DFT results

- the reaction Ru(EtCp)(dmpd)* → Ru(dmpd)* + (EtCp)* on Ru(0001) precovered with 5.0 H per nm², 1.59 nm² cell, dmpd: 2,4-dimethylpentadienyl: harmonic transition-state theory on r2SCAN+rVV10//rev-vdW-DF2 (remark: the same calculation in rev-vdW-DF2 missed its lab check on clean surfaces' barriers; the search may have missed a lower arrangement of the layer; DFT didn't follow the whole path; the saddle is mainly another motion than the bond's breaking; may be too fast, as any rise to the separated fragments isn't counted) decadic logarithm of the forward rate coefficient in s⁻¹ at 200 °C 2.9, decadic logarithm of the forward rate coefficient in s⁻¹ at 300 °C 4.7, decadic logarithm of the forward rate coefficient in s⁻¹ at 400 °C 6.0
- the reaction Zn(C2H5)2* + MoO2Br2* → Zn(C2H5)2Br* + MoO2Br* on Mo(110): harmonic transition-state theory on rev-vdW-DF2 (remark: this method missed its lab check on barriers; no saddle, and the path may rise further; a reactant or product has no intact minimum) base-10 logarithm of the per-site forward rate constant in s⁻¹ at 200 °C and unit coverages 3.7, base-10 logarithm of the per-site forward rate constant in s⁻¹ at 300 °C and unit coverages 5.1, base-10 logarithm of the per-site forward rate constant in s⁻¹ at 400 °C and unit coverages 6.1
- AlH₃Cl* + IrCl₂* → AlH₂Cl* + IrHCl₂* on Ir(111): harmonic transition-state theory on rev-vdW-DF2 (remark: this method missed its lab check on barriers; a bond is so stretched that an adsorbate may be little more than its pieces; the barrier may be far too high, as the path may not begin at the reactant's lowest pose; only an estimate, as no saddle converged) base-10 logarithm of the per-site forward rate constant in s⁻¹ at 200 °C and unit coverages 7.6, base-10 logarithm of the per-site forward rate constant in s⁻¹ at 300 °C and unit coverages 8.4, base-10 logarithm of the per-site forward rate constant in s⁻¹ at 400 °C and unit coverages 9.0, log10 of the reverse rate coefficient in s⁻¹ per surface site at 300 °C, for unit coverages of the reacting species 8.2
- BHCl<sub>2</sub>* → BHCl* + Cl* on Rh(211): harmonic transition-state theory on RPBE//rev-vdW-DF2 decadic logarithm of the forward rate coefficient in s⁻¹ at 200 °C 11.3, decadic logarithm of the forward rate coefficient in s⁻¹ at 300 °C 11.6, decadic logarithm of the forward rate coefficient in s⁻¹ at 400 °C 11.8, log10 of the reverse rate coefficient in s⁻¹ per surface site at 300 °C, for unit coverages of the reacting species 3.9, log10 of the reactive sticking probability at 300 °C 0.0